{"compound": "one zinc atom on an unsupported hexagonal BN monolayer with a 21.8° tilt boundary of five- and seven-membered rings, with B-B bonds", "system": "adsorption site on approach from below", "method": "r2SCAN+rVV10", "remark": "this method missed its lab check", "vertical displacement from the sheet midplane, upward positive [angstrom]": -3.06}
{"compound": "Li single atom + V_Se(top) in free-standing GaSe monolayer", "system": "adsorption site on approach from below", "method": "r2SCAN+rVV10", "remark": "this method missed its lab check", "vertical displacement from the sheet midplane, upward positive [angstrom]": -3.75}
{"compound": "Mn/1T-HfS2 monolayer with one upper-face S monovacancy (one Mn atom, no substrate)", "system": "in its adsorbed configuration, reached from the upper face", "method": "r2SCAN+rVV10", "remark": "this method missed its lab check", "vertical displacement from the sheet midplane, upward positive [angstrom]": 2.05}
{"compound": "one calcium atom on an unsupported hexagonal BN monolayer with a 21.8° tilt boundary of five- and seven-membered rings, with N-N bonds", "system": "adsorption site on approach from below", "method": "r2SCAN+rVV10", "remark": "this method missed its lab check", "vertical displacement from the sheet midplane, upward positive [angstrom]": -2.00}
{"compound": "one Ir atom on free-standing monolayer 1T-PtSe2 with one Pt vacancy", "system": "where it lands from below", "method": "r2SCAN+rVV10", "remark": "this method missed its lab check", "vertical displacement from the sheet midplane, upward positive [angstrom]": 0.18}
{"compound": "Mn/1T-TiS2 monolayer with one upper-face S monovacancy (one Mn atom, no substrate)", "system": "in its adsorbed configuration, reached from the upper face", "method": "r2SCAN+rVV10", "remark": "this method missed its lab check", "vertical displacement from the sheet midplane, upward positive [angstrom]": 2.34}
{"compound": "one magnesium atom on an unsupported hexagonal BN monolayer with a 21.8° tilt boundary of five- and seven-membered rings, with B-B bonds", "system": "at the transition state for crossing the sheet", "method": "r2SCAN+rVV10", "vertical displacement from the sheet midplane, upward positive [angstrom]": 0.29, "q_Bader(Mg) [e]": 1.64, "Hirshfeld spin population of Mg, N↑ − N↓ [μB]": 0.00, "N↑ − N↓ [μB]": 0, "nearest-neighbour Mg–N distance [angstrom]": 1.84, "nearest-neighbour Mg–B distance [angstrom]": 2.00}
{"compound": "single Nb atom on S-deficient freestanding monolayer 1H-MoS2, two neighbouring S atoms removed from the top surface", "system": "adsorption site on approach from below", "method": "r2SCAN+rVV10", "remark": "this method missed its lab check", "vertical displacement from the sheet midplane, upward positive [angstrom]": -3.16}